First-principles data

Task: estimate the vdW-DF-cx+U+SOC result for orthorhombic MgZn2NiO4 (space group Cmmm, No. 65).
Answer: calculated electronic band gap 2.48 eV

Q: What does HSE06 give for the (100) surface of Cs2AuH5 (space group I4mm) (9.3 Å film)?
A: The calculated electronic band gap is 2.42 eV.